First-principles data

compound & space group & method & result \\
\hline
C2H6TeI2 & C2/c & r2SCAN+rVV10 & C–H nearest-neighbor distance 1.09 Å; C–Te nearest-neighbor distance 2.13 Å; Te–I nearest-neighbor distance 2.94 Å \\
HgCo$_2$Gd$_2$ & #65 & r2SCAN & product of resistivity and electron mean free path along the least favourable axis 21.7 ×10⁻¹⁶ Ω m²; spin polarization of the current -23 % \\